Computed values

* single Hf dopant replacing a host atom 1.4 Å under the Mo(100) surface: RPBE on rescaled rev-vdW-DF2 geometries (remark: the same calculation in rev-vdW-DF2 missed its lab check on pure metals; run without spin, though it may be magnetic) ΔE_sub (Hf from Hf(s), Mo to Mo(s)) -0.10 eV, energy of the impurity at this site relative to the same kind of site 4.6 Å deep (negative means more stable here) -0.09 eV
* Ir in place of one Si atom in the top plane of the Si-terminated MnP-type RhSi(011) surface, axes b < a < c: BEEF-vdW on rescaled rev-vdW-DF2 geometries (remark: the same calculation in rev-vdW-DF2 missed its lab check on pure metals) ΔE_sub (Ir from Ir(s), Si to Si(s)) 2.71 eV, energy of the impurity at this site relative to the same kind of site 4.2 Å deep (negative means more stable here) -0.84 eV
* one Zr atom in Pt(111) (substitutional site, top surface layer): r²SCAN+rVV10 on rescaled rev-vdW-DF2 geometries (remark: the same calculation in rev-vdW-DF2 missed its lab check on pure metals) ΔE_sub (Zr from Zr(s), Pt to Pt(s)) -4.13 eV, energy of the impurity at this site relative to the same kind of site 4.6 Å deep (negative means more stable here) 0.53 eV
* Cu on one top-plane N site of the N-terminated ε-TaN(10-11) surface, Cu displaced from the lattice site after relaxation: rev-vdW-DF2 (remark: this method missed its lab check on pure metals; metastable, as the impurity lies lower away from the site) substitution energy E_sub, Cu on N site, μ_Cu = μ(bulk Cu), μ_N = μ(NH3, gas) − 3/2 μ(H2) 2.46 eV, energy of the impurity at this site relative to the same kind of site 4.8 Å deep (negative means more stable here) -4.22 eV
* B atom occupying an Ta site in amorphous Ni50Ta50, sample mean, one value per site: r2SCAN (remark: not checked against measurements; a learned potential made the glass; only 2 sites gave a value) substitutional formation energy referenced to bulk B and bulk Ta 0.13 eV
* single Ni-for-Sc substitution in the terminating Sc plane of ScSi(010), c shortest, b longest axis (c < a < b): r²SCAN+rVV10 on rescaled rev-vdW-DF2 geometries (remark: the same calculation in rev-vdW-DF2 missed its lab check on pure metals) substitutional incorporation energy of Ni from its ferromagnetic elemental solid, with the displaced Sc placed in solid Sc 1.67 eV, energy of the impurity at this site relative to the same kind of site 4.8 Å deep (negative means more stable here) -0.90 eV
* single Ir dopant replacing a host atom 3.7 Å under the Rh(100) surface: BEEF-vdW on rescaled rev-vdW-DF2 geometries (remark: the same calculation in rev-vdW-DF2 missed its lab check on pure metals) ΔE_sub (Ir from Ir(s), Rh to Rh(s)) -0.04 eV
* substitutional Pd at the Nb site 3.3 Å below the Si-terminated NbSi2(10-12) surface: r²SCAN+rVV10 on rescaled rev-vdW-DF2 geometries (remark: the same calculation in rev-vdW-DF2 missed its lab check on pure metals) ΔE_sub (Pd from Pd(s), Nb to Nb(s)) 1.55 eV, energy of the impurity at this site relative to the same kind of site 4.1 Å deep (negative means more stable here) -0.42 eV
* one Sb atom in Ru(10-11) (substitutional site, top surface layer): BEEF-vdW on rescaled rev-vdW-DF2 geometries (remark: the same calculation in rev-vdW-DF2 missed its lab check on pure metals) reaction energy of Sb-for-Ru substitution by SbH3 gas, with 3/2 H2(g) and solid Ru as by-products -3.28 eV, energy of the impurity at this site relative to the same kind of site 4.4 Å deep (negative means more stable here) -2.71 eV
* C49-TiSi2(021), Si-terminated, with one Si at 0.3 Å depth replaced by Sc, b the longest axis and a the shortest: r²SCAN+rVV10 on rescaled rev-vdW-DF2 geometries (remark: the same calculation in rev-vdW-DF2 missed its lab check on pure metals; the real surface would probably be partly covered by its own adatoms) ΔE_sub (Sc from Sc(s), Si to Si(s)) -0.39 eV, energy of the impurity at this site relative to the same kind of site 5.1 Å deep (negative means more stable here) -1.83 eV
* Y atom occupying an Ta site in amorphous TaC, sample mean, one value per site: r2SCAN (remark: not checked against measurements; a learned potential made the glass) substitutional formation energy referenced to bulk Y and bulk Ta -0.03 eV
* Ag in place of one Ti atom 3.1 Å below the Si/Ti-terminated TiSi(210) surface, axes b < c < a: BEEF-vdW on rescaled rev-vdW-DF2 geometries (remark: the same calculation in rev-vdW-DF2 missed its lab check on pure metals) ΔE_sub (Ag from Ag(s), Ti to Ti(s)) 3.12 eV, energy of the impurity at this site relative to the same kind of site 5.1 Å deep (negative means more stable here) -0.27 eV